Calculated properties

## ZrP2O7 [Pnnm, orthorhombic], point defect S_{O}, site 8h at 0.2 0.93 0.27
DD-RSH-CAM results
remark: The perfect crystal gains by a distortion that a defect or a carrier set off in another calculation, so it is probably unstable at 0 K, and these numbers are for the undistorted form
(+2/+1) CTL above the VBM: 2.00 eV
(+2/+1) CTL below the CBM: 7.02 eV
(+1/0) CTL above the VBM: 3.31 eV
(+1/0) CTL below the CBM: 5.70 eV
(0/-1) CTL above the VBM: 7.82 eV
(0/-1) CTL below the CBM: 1.20 eV

## Mg(ClO4)2·2H2O [C2/m, monoclinic], (100)-oriented surface, O termination above O and 2 H
r²SCAN+rVV10 results
outward shift δz of outer O atoms with respect to mid-slab: -0.33 Å